a-InGaZnO$_4$, In atom (bonded to 6 O; to 5 O without the defect; 3.78 Å from the defect) at interstitial H (charge -1; as a hydroxyl; nearest metals In at 2.6 Å, Zn at 2.6 Å, Ga at 2.7 Å, Ga at 2.8 Å and In at 3.0 Å); DFT-r2SCAN (remark: not checked against measurements; a learned potential made the glass; metals trap two of the electrons, and in HSE06 such forms are almost never as stable as charge +1; includes a lasting rearrangement of the glass; without the cell's charged background, about 0.2 eV higher per unit of positive charge; with the core hole its sign may differ); initial-state In 1s binding-energy shift (relative to its element's mean in the defect-free film): -0.04 eV; initial-state In 1s binding-energy shift (relative to the same atom without the defect): -0.12 eV